Calculated properties

1. ordered Hf0.8Ti0.2S2 (space group No. 164), Sb dopant on a Ti site (Sb(Ti)), 1/4 substitution: vdW-DF2 (remark: doubtful: it includes the strain energy of another functional's geometry) substitutional energy 4.23 eV
2. CdHg7S3Te5 (space group P1), P substituting for Te (site 1 of 5), 1 in 10: BEEF-vdW calculated energy gap between occupied and unoccupied states 0.000 eV
3. CsYbS2 (space group P63/mmc), Se substituting for S, 1 in 16: GGA-PBEsol substitutional energy 0.29 eV
4. Fe1 Ni2 Pt3 (space group No. 65), neutral Ni on the Fe site (Ni(Fe)), 36-atom supercell, referenced to the pure elements: r2SCAN meta-GGA ΔEf 0.38 eV
5. As3 Se2 (space group No. 166), neutral missing Se atom (v(Se)), supercell size: 35 atoms: HSE06+D3(BJ) electronic density of states near the Fermi level (within about 0.4 eV) 0.297 states/eV per atom
6. Ag3 Au7 (space group No. 12): PET-MAD-S 1.6 (machine-learned potential) isotropic shear modulus μ (Hill approximation) 24.56 GPa, Young's modulus (Voigt–Reuss–Hill average) 68.72 GPa, Poisson's ratio (Voigt–Reuss–Hill average) 0.399, longitudinal wave speed cL in a polycrystal 3.022 km s⁻¹, vt (polycrystal) 1.240 km s⁻¹, elastic-constant Debye temperature TD 160.3 K
7. ordered InP0.6As0.4(100) slab (space group No. 5), 9.4 Å slab: r2SCAN meta-GGA conduction band minimum below the vacuum level 3.66 eV
8. ordered Al0.75Ga0.25Sb0.5As0.5 (space group No. 35): PET-MAD-S 1.6 (machine-learned potential) average volume per atom 26.0 Å³ per atom
9. Al1 Fe5 Mn2(100) slab (space group No. 139), 3.9 Å slab: HSE06 hybrid DFT electronic density of states near the Fermi level (within about 0.2 eV) 0.272 states/eV per atom, degree of spin polarisation around EF 6.06 %, highest spin magnetic moment among all atomic sites 3.590 μB
10. Co2 Cu1 Ni1(11-20) slab (space group No. 160), 7.4 Å slab: HSE06 hybrid DFT electronic density of states near the Fermi level (within about 0.2 eV) 0.212 states/eV per atom, degree of spin polarisation around EF 15.90 %, highest spin magnetic moment among all atomic sites 2.265 μB
11. C6 Hf3 Nb1 Ta2 (space group No. 156): OFR2 electronic density of states near the Fermi level (within about 0.4 eV) 0.253 states/eV per atom
12. TaWCo4 (space group P63mc), (10-10) surface, 12.1 Å film: PET-OMat-S (machine-learned potential) γ_surf 2.68 J m⁻²
13. Rb2CrH5 (space group P4/mmm), Ni substituting for Cr, 1 in 4: rev-vdW-DF2 (remark: not the ground state) total magnetization of the cell 10 μB, highest spin magnetic moment among all atomic sites 3.031 μB
14. Zr2PtGe2 (space group P4/mbm), (100) surface, 9.8 Å film: r²SCAN+SOC calculated energy gap 0.00 eV
15. B1 Co6 Pb1 Sn1 (space group No. 216): rSCAN electronic density of states near the Fermi level (within about 0.4 eV) 0.796 states/eV per atom, degree of spin polarisation around EF -59.15 %, highest spin magnetic moment among all atomic sites 1.604 μB
16. WRh3 (space group P63/mmc), Ta substituting for W, 1 in 6: HSE06 hybrid DFT electronic density of states near the Fermi level (within about 0.4 eV) 0.520 states/eV per atom
17. ordered AgCd2In0.5Ga0.5Se4 (space group No. 38): HSEsol (remark: doubtful: it includes the strain energy of another functional's geometry) excess enthalpy over a mechanical mixture of I-42m AgCd2GaSe4 and I-42m AgCd2InSe4 3.003 meV per atom
18. Cd1 Ga2 O4 (space group No. 111), Zn dopant on a Ga site (Zn(Ga)), 1/8 substitution: r²SCAN+D3(BJ) substitutional energy 3.42 eV
19. LaRhGe, (11-20) film, about 8 Å thick (on the ordered crystal's own axes): GGA-PBEsol vacuum work function 3.88 eV
20. N1 Ti2 Zn1 (space group No. 194), vanadium dopant on a Ti site, 1/16 substitution: r²SCAN+SOC substitutional energy 0.79 eV
21. H6 K1 Li1 Na1 Rh1 (space group No. 216): mBEEF formation enthalpy -0.39 eV atom⁻¹
22. Al1 Au8 (space group No. 12), neutral missing Au atom (v(Au)) (site 3 of 3), 27-atom simulation cell, Au-rich chemical potentials: PET-MAD-S 1.6 (machine-learned potential) ΔEf 0.11 eV
23. karrooite (MgTi2O5) (space group Cmcm), W substituting for Mg, 1 in 6: SCAN+rVV10 calculated maximum bandgap in the neighbourhood of the Fermi energy 2.924 eV, calculated energy gap between occupied and unoccupied states 0.000 eV [observed: undoped MgTi2O5 (Cmcm): band gap 3.6 eV (298 K)]
24. Ti5Ta2Pd (space group Fmm2), neutral Ta vacancy, 32-atom cell, from the pure elements: r²SCAN+D3(BJ) ΔEf 1.67 eV
25. In5 Pd11 (space group No. 10): GGA-PBEsol electronic density of states near the Fermi level (within about 0.4 eV) 0.419 states/eV per atom
26. Bi2 I2 S1 Se1 (space group No. 6), freestanding sheet, 3 layers thick: r²SCAN+rVV10 me* 0.25 m0
27. BaMgPdAl (space group R3m): MACE-MPA-0 (machine-learned potential) bulk modulus 31 GPa
28. In3 Mg1 Sr1 (space group No. 119): HSE06 hybrid DFT electronic density of states near the Fermi level (within about 0.2 eV) 0.224 states/eV per atom
29. Al4 Mg5 Zn4 (space group No. 87): GGA-PBEsol formation enthalpy -0.03 eV atom⁻¹
30. ordered WAl0.5In0.5O4 (space group No. 15): r2SCAN meta-GGA average nearest-neighbor distance around Al (CN = 6) 1.943 Å, average nearest-neighbor distance around In (CN = 6) 2.156 Å
31. Cr1 P1 S3 Te1 (space group No. 12): HISS hole effective mass (harmonic mean over directions) 0.777 m0, highest spin magnetic moment among all atomic sites 3.046 μB
32. Ag2 Cd1 Ge1 S4 (space group No. 121), neutral missing S atom (v(S)), 32-atom supercell, referenced to the pure elements: PET-OMAD-S (machine-learned potential) ΔEf 1.83 eV